First-principles data

Crystal	Symmetry	Case	Theory	Remark	Result
SnSi₄C₅	Imm2, #44	-	DFT (LDA)	-	calculated smallest direct gap 0.986 eV
Hg₄Zn₄S₃Te₅	P3m1, #156	-	Stillinger-Weber (force field)	-	shear modulus (Hill average) 19.08 GPa; Young's modulus (Hill average) 51.93 GPa; elastic constant C11 86.74 GPa; elastic constant C12 50.63 GPa; elastic constant C13 47.67 GPa; elastic constant C33 96.47 GPa
CsBiO₃	Pm3̄m, #221	-	DFT-PBEsol	-	volume 16.4 Å³/atom
Ti₃Se₄	C2/m, #12	-	DFT-r2SCAN	-	density of states within about 0.2 eV of the Fermi level 0.568 states/eV per atom; spin polarisation near the Fermi level 45.67 %; largest spin moment on one atom 1.175 μB
Cd₂SSe	P4/nmm, #129	-	rVV10	-	lowest optical phonon at the zone centre (negative if imaginary) 38.18 cm⁻¹
Ti₂NbN₃	P3̄m1, #164	-	PET-MAD-S 1.6 (machine-learned potential)	-	bulk modulus 262 GPa
V₁₂AlSn₃	Pmmm, #47	-	DFT-PBE	-	formation energy -0.08 eV/atom
SnCdO2	-	sheet	DFT-PBEsol	doubtful	ionization potential 5.21 eV
Sr₂InTaO₆	C2/m, #12	-	DFT-PBE	-	formation energy -2.66 eV/atom
titanium oxyfluoride (TiOF₂)	P4/mmm, #123	-	DFT-PBE	-	volume 14.4 Å³/atom
WMoCuAl₅	P4/mmm, #123	under biaxial strain of +0.8% in the (001) plane	DFT (LDA)	-	volume 14.3 Å³/atom
Hf₂As₂S	P3̄m1, #164	-	DFT-PBEsol	-	formation energy -0.78 eV/atom
tetragonal perovskite BTO	-	+2% uniaxial strain parallel to [100]	DFT-r2SCAN	doubtful	shortest distance from O to its first shell of neighbours 1.825 Å
RbFeTe₂	C2/c, #15	(100)-plane biaxial strain: +1.5%, cell clamped out of plane	DFT-PBE	-	calculated smallest direct gap 0.504 eV
SnSi₂	P3̄m1, #164	-	DFT-PBEsol	-	density 3.947 g/cm³; mean distance to the nearest neighbour 2.449 Å; lattice constant a 4.103 Å; lattice constant c 10.09 Å; mean distance from the Sn site to its 4 nearest neighbours 2.560 Å
Cd₄NSbBr₂	I4̄m2, #119	-	PBE+D3	-	volume 24.3 Å³/atom